DFT results

Cu(111) (clean surface), reaction HfCp2Me2 → Hf(C5H5)2Me* + Me* (HfCp2Me2 = bis(cyclopentadienyl)dimethylhafnium), 0.88 nm² cell by RPBE//r²SCAN+rVV10 (remark: r2SCAN+rVV10 missed its lab check on barriers; a lower path may exist) -> activation barrier (from the adsorbed state) 1.45 eV, transition-state energy (relative to the separated reactants) 1.89 eV
AlAu (P2$_{1}$/m, No. 11), Au_Al-V_Al pair, cell with β = 92° by PBEsol + transition-state theory with r²SCAN vibrations (remark: the same calculation in r2SCAN missed its lab check on diffusion in compounds; a lower path may exist) -> log10 of the defect's own diffusion coefficient in cm²/s at 300 °C (across (100)) -10.0
F-terminated β-Ga$_{2}$O$_{3}$(010) (11.6 F/nm²), reaction Ga(NMe2)2* + F* → Ga vacancy + GaF(NMe2)2(g) at a top Ga atom (originally bonded to 3 F and 2 O), 1.37 nm² cell by HSE06-D3(BJ)//r²SCAN+rVV10 (remark: not checked against measurements; a state may be metastable; the surface is metastable, as it has a lower form) -> desorption energy of the etch product 5.17 eV
single Ca adatom on free-standing pristine graphene by r²SCAN+rVV10 (remark: this method missed its lab check; may not be converged) -> binding energy (at its deepest site, against the free atom, positive if bound) 1.19 eV, energy relative to the free atom (at the transition state for passing through) 10.22 eV, energy relative to bulk Ca (at its deepest site) 1.04 eV, energy relative to bulk Ca (at the transition state for passing through) 12.46 eV
amorphous phase of In-Ga-Zn-O with 5:1:3 cation stoichiometry, Zn atom (bonded to 4 O; 3.87 Å from the defect) at an O vacancy holding two H (charge 0; as two H on metals; the missing O was bonded to 2 In and 1 Zn; nearest metals In at 2.1 Å, In at 2.1 Å, Zn at 2.2 Å, In at 3.2 Å and Zn at 3.2 Å) by HSE06 on r²SCAN geometries (remark: such values missed their lab check; a learned potential made the glass) -> quadrupole coupling C_Q of ⁶⁷Zn -31.6 MHz
reaction Ti(N(CH3)2)3(Cp)* → Ti(N(CH3)2)2(Cp)* + N(CH3)2* on Si-terminated C54-TiSi2(111) by r²SCAN+rVV10//rev-vdW-DF2 (remark: this method puts whole depositions too far uphill) -> reaction energy (each species adsorbed separately) -1.00 eV
gas-phase reaction ZnMe2(py) → ZnMe2 + pyridine, py: pyridine by a collision-limit estimate on ωB97M(2)//PBE0-D3(BJ) (remark: not checked against measurements; at the collision or kT/h limit) -> log10 of an upper bound on the high-pressure rate constant in s⁻¹ (200 °C) 13.0
La,Ti-codoped polar orthorhombic (Pca2_1) ZrO$_{2}$ with La on 12.5% and Ti on 6.25% of the cation sites and compensating vacancies on 3.12% of the O sites, stress-free, one quasi-random Zr26La4Ti2O62 cell, single domain, axis 1 the long one and 3 along the polarization as counted from fluorite by r2SCAN meta-GGA (remark: not checked against measurements; the polar phase is strongly distorted; functionals disagree widely) -> piezoelectric constant e33 0.00 C/m²
MoO$_{2}$Cl$_{2}$(ads) → MoOCl$_{2}$(ads) + O(ads) on tetragonal MoSi$_{2}$(112) (Si termination, O precoverage 12.1 nm⁻²), 1.24 nm² cell by r²SCAN+rVV10//rev-vdW-DF2 (remark: this method puts whole depositions too far uphill; the surface itself rearranges; an adsorbed state may be short-lived; it may split as it lands; the layer rearranges into a higher form than its reference, and a lower one may exist; the layer has a lower arrangement that the search missed; may include a further rebuilding of the surface) -> reaction energy (each species adsorbed separately) 0.24 eV
clean (110) surface of NiAl, reaction [C6H6N]* + MoCl5 → Cl* + [C6H6N]MoCl4 at a full inhibitor layer of aniline (bound by aniline → C6H6N* + ½ H2; 4.3 per nm²), 0.92 nm² cell by rev-vdW-DF2//r²SCAN+rVV10 (remark: not checked against measurements; a lower path may exist; from a constrained structure, not a true saddle; the top may be a constrained point on the way into the layer) -> transition-state energy (relative to the separated reactants) 1.33 eV
the reaction CH3CH2OH* → CH3CHOH* + H* on Rh(111) precovered with 9.9 CO per nm², 1.01 nm² cell by rev-vdW-DF2 (remark: not checked against measurements; includes a transfer of charge that depends on the cell, and is probably overstated) -> reaction energy (each species adsorbed separately) 0.05 eV
gaseous HfF3, 10 Pa in 100 Pa of N2 by unimolecular rate theory on PBE0-D3(BJ) (remark: the same calculation in ωB97M-V missed its lab check on main-group rates) -> log10 of an upper bound on the total one-step unimolecular decomposition rate in s⁻¹ (100 °C) -75.6, log10 of an upper bound on the total one-step unimolecular decomposition rate in s⁻¹ (200 °C) -56.8, log10 of an upper bound on the total one-step unimolecular decomposition rate in s⁻¹ (300 °C) -44.6, log10 of an upper bound on the total one-step unimolecular decomposition rate in s⁻¹ (400 °C) -36.1
unsupported (001) thin film of brookite-phase TiO$_{2}$ with 6 cation layers, indexed on a 9.2 × 5.4 × 5.1 Å cell, with 3 H2O taken up on each face per 50 Å² cell by r²SCAN+rVV10 (remark: not checked against measurements) -> mean bond length in cation layer 1 (counted from the surface, mean of both faces) 1.924 Å, mean bond length in cation layer 2 (counted from the surface, mean of both faces) 1.940 Å, mean bond length in cation layer 3 (counted from the surface, mean of both faces) 1.943 Å
CH$_{4}$_ads → CH$_{3}$_ads + H_ads on aluminum-terminated Al$_{3}$Ti(110) by RPBE//rev-vdW-DF2 (remark: not checked against measurements) -> reaction energy (each species adsorbed separately) 0.73 eV
bare RuAl (110) substrate, surface Al atom (bonded to 6 Ru and 4 Al, and to W of the adsorbate; 0.1 Å below the adsorbate-free surface's top heavy atom) beside reacted W(CO)6 (split into C4O4W (on Al and Ru) and 2 × CO (on Ru)), coverage 1.00 per nm² by RPBE ΔSCF on r²SCAN+rVV10 geometries (remark: its lab check passed, but had no case like this; its calibration, in a metal, may not carry over; other products may be lower) -> core-level Al 2p3/2 binding energy (from the Fermi level, calibrated to one measured line) 71.90 eV
NMe3 adsorbed on α-cristobalite SiO2(101) with 4.9 single silanols per nm², coverage 0.61 per nm², intact by RPBE-D3//r²SCAN+rVV10 (remark: the same calculation in r2SCAN+rVV10 missed its lab check) -> adsorption energy (negative if bound) -0.84 eV
3.5 B atoms per nm² between two hcp Ru(0001) crystals, listed from the bottom up, close-packed rows parallel by LAK + Landauer transport (remark: the same calculation in r2SCAN missed its lab check on sharp joins of pure metals; an idealized interface) -> specific resistance 0.403 fΩ m², mean electron reflection probability 40.8 %, Landauer conductance per area 1.011 ×10¹⁵ S/m²
aqueous-phase scission of the indium–nitrogen bond in InCl$_{2}$(H$_{2}$O)-NH$_{2}$ (a molecular model for InN) by H$_{3}$PO$_{4}$, 3 further explicit waters, etchant at 1 mol/L, a path on which the metal first binds the new group by ωB97M-V/C-PCM//B3LYP-D4 (remark: this method missed its lab check; the metal has fewer neighbors than in many solids, so may react far more easily than its film; the metal may hold too few waters; ωB97M-V's barriers on metals are below measured ones) -> Gibbs energy barrier at 25 °C (largest rise from the reactants or any minimum reached first) 69.2 kJ/mol, log10 of the Eyring rate per bond in s⁻¹ (25 °C, 1 mol/L of etchant) 0.7
wurtzite AlN (P63mc), Ru on Al's site, charge +1 by r2SCAN meta-GGA -> distance from Ru to N (the 3 nearest N) 1.95 Å, stretching force constant between Ru and N (the 3 nearest N) 12.7 eV/Å², distance from Ru to N (the 4th nearest N) 2.05 Å, stretching force constant between Ru and N (the 4th nearest N) 8.1 eV/Å²
amorphous In-Ga-O with In:Ga = 1:1, O atom (bonded to 2 In and 2 Ga; 2.82 Å from the defect) at an O vacancy holding one H (charge -1; as H on metal; the missing O was bonded to 3 In; nearest metals In at 1.7 Å, In at 1.9 Å, In at 2.4 Å, Ga at 3.4 Å and In at 3.4 Å) by r2SCAN meta-GGA (remark: not checked against measurements; a learned potential made the glass; metals trap two of the electrons, and in HSE06 such forms are almost never as stable as charge +1; without the cell's charged background, about 0.2 eV higher per unit of positive charge; with the core hole its sign may differ) -> initial-state O 1s binding-energy shift (relative to its element's mean in the defect-free film) 0.71 eV, initial-state O 1s binding-energy shift (relative to the same atom without the defect) -0.04 eV
LaPtIn (P-62m), r2SCAN structure by r²SCAN + Boltzmann transport with a constant mean free path (remark: not checked against measurements) -> transverse orbital magnetoresistance Δρ/ρ (averaged over three axes, with field times mean free path at 100 T nm) 2.6 %, transverse orbital magnetoresistance Δρ/ρ (averaged over three axes, with field times mean free path at 1000 T nm) 67 %, longitudinal orbital magnetoresistance Δρ/ρ (averaged over three axes, with field times mean free path at 100 T nm) 1.4 %, longitudinal orbital magnetoresistance Δρ/ρ (averaged over three axes, with field times mean free path at 1000 T nm) 25 %
adsorbate-free Si(100) with buckled Si-Si dimers in a p(2×2) arrangement, C atom (bonded to 2 H, N and C) of intact adsorbed HNEtMe, coverage 0.85 per nm² by r²SCAN ΔSCF on r²SCAN+rVV10 geometries -> core-level C 1s binding energy (from the vacuum level of the adsorbate-free surface, calibrated to one measured line) 291.49 eV
In-doped wurtzite AlN with In on 8.33% of cation sites, (0001) film at +2% biaxial strain, one quasi-random Al44In4N48 cell by DFT (PBEsol) (remark: the same calculation in HSE06 missed its lab check) -> computed band gap (counting any defect levels) 3.0 eV
Cl-covered Si(001)-2×1, strained by −1.5% in its plane, reaction Ge (second layer) + Si (top layer) → Ge (top layer) + Si (second layer) (direct exchange between the top two layers; the two bonded atoms swap places directly, with no adatom or vacancy to help), 2.29 nm² cell by HSE06-D3(BJ)//r²SCAN+rVV10 (remark: not checked against measurements) -> activation barrier 3.68 eV, reverse barrier 3.35 eV
low-density a-InGaZnO$_{4}$ (ρ = 4.75 g/cm³), In atom (neighbours O at 2.06, 2.18, 2.25 and 2.32 Å; H at 1.72 Å; nearest metal Zn at 3.11 Å; 1.72 Å from the defect) at interstitial H (charge -1; as H on metal; nearest metals In at 1.7 Å, Zn at 3.2 Å, Ga at 3.4 Å, Ga at 3.7 Å and Zn at 3.8 Å) by HSE06 ΔSCF on r²SCAN geometries (remark: not checked against measurements; a learned potential made the glass; usually not the lowest form at this charge; without the cell's charged background, about 0.2 eV higher per unit of positive charge) -> core-level In 3d binding-energy shift (relative to its element's mean in the defect-free film) -0.53 eV
isolated neutral Na–Cs atom pair, lowest electronic state found, the interaction energy over the bare nuclei's repulsion by scalar-relativistic r²SCAN (remark: not checked against measurements) -> screening function (3.25 Å apart) -9.4e-05
reaction of the OH⁻ anion with SiF$_{3}$–OSi(OH)F$_{2}$ (model compound for SiO$_{2}$) that cleaves the Si–O linkage in water, 3 further explicit waters, etchant at 1 mol/L, associative path by r²SCAN-D4/SMD//B3LYP-D4 (remark: this method missed its lab check) -> Gibbs energy barrier at 25 °C (largest rise from the reactants or any minimum reached first) 54.0 kJ/mol, log10 of the Eyring rate per bond in s⁻¹ (25 °C, 1 mol/L of etchant) 3.3
gaseous GeEt⁻, triplet, anion of: ethylgermanium by B2GP-PLYP-D3(BJ)//ωB97X-D3(BJ) (remark: the singlet is spin-contaminated, so the true gap is probably about twice this) -> electronic energy of the singlet relative to the triplet 0.22 eV
the aqueous conversion of [SiO(H2SiO4)(OH)2]²⁻ (tetrahedral, singlet, ligand bound by 1 O, protonated at O ×2) to [Si(H2SiO4)(OH)4]²⁻ (trigonal bipyramidal, singlet, ligand bound by 1 O, protonated at O ×2), balanced by liquid water; ligand, in any protonation state: silicate by LC-ωPBE-D3(BJ)/SMD//B3LYP-D4 with no outer waters (remark: not checked against measurements) -> standard Gibbs energy change at 25 °C 24.4 kJ/mol
AlCo (Pm$\bar{3}$m, No. 221), $\mathrm{O_{i}}$ defect, under 1 bar each of H2O and H2, if no compound forms by r²SCAN+rVV10 on rescaled r²SCAN geometries (remark: not checked against measurements; run without spin, though r2SCAN would give the crystal moments) -> log10 of the solubility in O atoms per host atom (100 °C) -33.3, log10 of the solubility in O atoms per host atom (400 °C) -19.1, log10 of the solubility in O atoms per host atom (800 °C) -12.4
oxygen vacancy in amorphous gallium–zinc oxide (Ga:Zn atomic ratio 2:1), 168-atom sample no. 5 by HSE06 hybrid DFT (remark: a learned potential made the glass; not checked against measurements; a lower path may be missing) -> long-range migration barrier from the deepest site (charge +2) 1.43 eV
surface-bound SiClCH₃ on silicon-terminated tetragonal WSi₂(112) by r²SCAN+rVV10//rev-vdW-DF2 (remark: the same calculation in rev-vdW-DF2 missed its lab check) -> formation energy (against CH4(g), SiH4(g), HCl(g) and H2(g)) -1.53 eV